Calculated properties

Crystal  Case  Functional  Remark  Result
bare monoclinic ZrO2(-111)  As atom (bonded to 3 H, and to Zr of the surface) of intact adsorbed AsH3, coverage 0.75 per nm²  HSE06 ΔSCF on r²SCAN+rVV10 geometries  not checked against measurements  core-level As 3d5/2 binding-energy shift (relative to As bonded to 3 H in gaseous AsH3) -0.48 eV
clean Pt(111)  As atom (bonded to 3 Pt of the surface) of reacted AsH3 (split into As (on Pt) and 3 × H (on Pt)), adsorption density 0.94 nm⁻²  PBEsol ΔSCF on r²SCAN+rVV10 geometries  not checked against measurements; other products may be lower  core-level As 3d5/2 binding-energy shift (relative to As bonded to 3 H in gaseous AsH3, after adding the adsorbate-free surface's work function) -1.94 eV
bare GaAs(110)  surface As atom (bonded to H and 3 Ga; 0.6 Å below the adsorbate-free surface's top heavy atom) beside the adsorbed product of the step N2H4 → NHNH2* + H* (N2H4 dissociates at a bond to H), coverage 0.74 per nm²  r²SCAN ΔSCF on r²SCAN+rVV10 geometries  its lab check passed, but had no case like this; the product may have lower forms  core-level As 3d5/2 binding-energy shift (relative to the substrate's own line) 0.50 eV; initial-state part of the As 3d5/2 shift (relative to the substrate's own line) 0.02 eV; final-state (screening) part of the As 3d5/2 shift (relative to the substrate's own line) 0.48 eV